First-principles data

NaLiSeO4 (space group I-4) by RPA@r2SCAN -> ΔEf -1.57 eV/atom
AgRhGeS₄ (space group Imma) by HSE06 hybrid DFT -> computed band gap Eg 1.56 eV
V₂Mo (space group P3̄m1) by r2SCAN meta-GGA -> calculated density 7.821 g/cm^3, mean nearest-neighbour (NN) spacing 2.582 angstrom, unit cell dimension a 4.220 angstrom, lattice parameter c 2.724 angstrom, average Mo-site bond length (8 nearest neighbors) 2.618 angstrom
ZnGeSe₂ (space group R3m) by PBEsol on HSE06 bands+SOC (remark: doubtful) -> isotropically averaged electron mobility μe at room temperature 76.87 cm²/(V s), basal-plane electron mobility at room temperature 83.70 cm²/(V s), electron mobility along the c axis at room temperature 63.21 cm²/(V s), directionally averaged hole mobility at room temperature 40.16 cm²/(V s), hole drift mobility μp (⊥ c, T = 300 K) 37.83 cm²/(V s), hole mobility parallel to c at room temperature 44.84 cm²/(V s)